{"formula": "ordered Ge₀.₂₅Si₀.₇₅O₂", "sg": "Cmmm, no. 65", "case": "-0.8% biaxial strain in the (001) plane", "xc": "rigid-ion Morse (force field)", "E(ε) − E(0) [meV/atom]": 1.513, "mean biaxial stress (tension positive) [GPa]": -3.606}